Simulation summary

r2SCAN predicts that orthorhombic copper germanium selenide has a lattice parameter a of 3.985 Å, a b-axis length of 11.72 Å, a c of 5.540 Å, a mass density of 5.602 g/cm^3, an average nearest-neighbour interatomic distance of 2.386 Å and a mean Ge–neighbor distance (4 nearest neighbors) of 2.440 Å. Experiment gives it a = 5.589, c = 5.485 Å (298 K, on the paper's own axes) and a density of 5.57 g/cm³.
PBEsol gives Hg2InAlBr4 in Cm a mass density of 5.550 g/cm^3, an average nearest-neighbour interatomic distance of 2.603 Å, a lattice parameter a of 6.257 Å, a b-axis length of 12.82 Å, a c of 6.522 Å and a β angle of the conventional unit cell of 99.34 degrees.
PBEsol predicts that Rb2Cd2SnTe4 in C2/m has a lowest optical phonon frequency at Γ (imaginary shown as negative) of 34.84 cm^-1, an orientationally averaged electronic relative permittivity εr,∞ of 8.314 and a polarization-averaged long-wavelength refractive index of 2.884.
HSEsol predicts that V8Pt in I4/mmm has a theoretical band gap of 0.00 eV.
HSE03+SOC predicts that Ti₆WMoC₄ in R3m, #160 has a theoretical band gap of 0.00 eV.
LDA predicts that Be₃Zn₃SeTe₅ in P3m1, #156 (remark: doubtful: it includes the strain energy of another functional's geometry) has a formation energy per atom of -0.39 eV per atom.
PBEsol+SOC predicts that K₂CuIrH₆ in P-3m1, #164 has a lowest optical phonon frequency at Γ (imaginary shown as negative) of -40.71 cm^-1.
PBEsol gives cadmium monosulfide in P3₁21, #152 (remark: doubtful: the cell may not be fully relaxed) an average nearest-neighbour interatomic distance of 2.542 Å and a lattice parameter a of 4.017 Å.
LDA predicts that Sr₂Ru₄Ge₂AsP in Amm2, #38 has a DOS within ~0.4 eV of EF of 0.455 states/eV per atom and a mixing enthalpy with respect to I4mm SrRu₂GeP and I4mm SrRu₂GeAs of -0.458 meV per atom.
HSE06+D3(BJ) gives HfZrTiS₆ in P3m1, #156 ([11-20] axis strained uniaxially by +1.5%) a V/N of 20.4 Å³ per atom.
TASK predicts that LaHfBiO₆ in P312, #149 has an electron effective mass m* of 0.84 mₑ.
PBEsol predicts that TiV₂TaC₄ in R3m, #160 has a DOS within ~0.2 eV of EF of 0.426 states/eV per atom, a Voigt–Reuss–Hill shear modulus of 215.4 GPa, an E_Hill of 525.2 GPa, a c11 of 590.1 GPa, a c12 of 152.4 GPa and a c13 of 192.3 GPa.
r2SCAN predicts that AuCdAlS3 in Cm (remark: doubtful) has a directionally averaged hole effective mass (harmonic mean) of 0.395 mₑ.
PBEsol+U gives zinc nitride fluoride in I4₁/amd, #141 a theoretical direct band gap of 1.128 eV.
PBEsol predicts that Si3Ge in Fm-3m (remark: doubtful: the k-mesh, or the interpolation on it, may be too coarse) has a DOS within ~0.2 eV of EF of 0.452 states/eV per atom and a mean magnitude of the group velocity on the Fermi surface of 14.46 10⁵ m/s.
LDA predicts that Rb₂Ca₂SbBi in P4mm, #99 ([100] axis strained uniaxially by +1.5%) has a V/N of 38.9 Å³ per atom.